DFT results

Within LDA, In5AlN4As2 [Cm] is found to have a calculated energy band gap of 0.00 eV.
A copper substitutional on magnesium in MgBe3O4 [I-42m] (1/8 substitution) was studied in r²SCAN, where its energy of substitution equals 4.83 eV.
Within HSE, a (10-10)-oriented surface of Ga3InAl2Sb6 [P31m] (t_film = 13.1 Å) is found to have an electron affinity (EA) of 3.82 eV.
Within r²SCAN, the (100) surface of TaWMoSi6 [Fmm2] (4.6 Å film) is found to have a workfunction of 4.52 eV.
A neutral Li vacancy in LiAlSn2O6 [R3] (40-atom cell) was studied in GGA-PBEsol, where its calculated width of the largest electronic gap close to EF equals 2.270 eV and its calculated E_gap (HOMO-LUMO) equals 0.000 eV.
Experimentally, HgSe (F-43m) has an ionisation energy of 5.8 eV (photoelectric threshold). A (11-20)-oriented surface of wurtzite mercury(II) selenide (t_film = 4.3 Å) was studied in HSE, where its ionization potential (IP) equals 5.95 eV.
Within GGA-PBEsol, a (10-10)-oriented surface of tantalum(III) nitride [P6_3/mmc] (t_film = 10.2 Å) is found to have a γ_surf of 2.55 J m-2.
A sheet of Mo2Se2TeS was studied in GGA-PBEsol (remark: doubtful: it includes the strain energy of another functional's geometry), where its mixing energy relative to isostructural MoSeTe and MoSeS sheets equals 26.19 meV per atom.